First-principles data

monolayer of MoS2, then modified (added F: 1.4 per nm²), recoil ejection of SF2 from the surface, kick along the outward normal to the group SF2 as a whole, which has 3 S-Mo bonds to the surface and whose S lies 1.35 Å below the highest atom, 1.40 nm² cell at 0 K, one trajectory after a recoil of 2.554 eV | r2SCAN molecular dynamics (remark: may be off, as the trajectory didn't conserve energy well) | maximum pull-back force F_max(SF2) 3.99 eV/Å | increase in SF2 height at maximum force F_max 0.610 Å | ejection angle from the surface normal as the SF2 clears the surface 5 deg | lateral KE of the ejected SF2 as it comes clear 0.00 eV | ro-vibrational KE of SF2 upon detachment from the surface 0.10 eV | total kinetic energy of the slab atoms at the moment the SF2 comes clear 0.38 eV